{"compound": "Ta3SiC", "space_group": "Cmcm", "method": "DFT-r2SCAN", "D_calc [g/cm³]": 13.67, "formation energy ΔEcp relative to the most competing phases [meV atom⁻¹]": 12, "cohesive energy (E_coh) [eV atom⁻¹]": 7.91, "N(EF) [per eV per atom]": 0.40}
{"compound": "RhPtGe2", "space_group": "P21/m", "method": "DFT-r2SCAN", "D_calc [g/cm³]": 11.69, "formation energy ΔEcp relative to the most competing phases [meV atom⁻¹]": -20, "cohesive energy (E_coh) [eV atom⁻¹]": 5.29, "N(EF) [per eV per atom]": 0.14}
{"compound": "TiSi31C32", "space_group": "P-43m, no. 215", "method": "r2SCAN+rVV10", "D_calc [g/cm³]": 3.25, "formation energy ΔEcp relative to the most competing phases [meV atom⁻¹]": 38, "cohesive energy (E_coh) [eV atom⁻¹]": 6.57}
{"compound": "Ti7Ba31KPN32", "space_group": "P1, no. 1", "method": "r2SCANh", "D_calc [g/cm³]": 5.62, "formation energy ΔEcp relative to the most competing phases [meV atom⁻¹]": 55}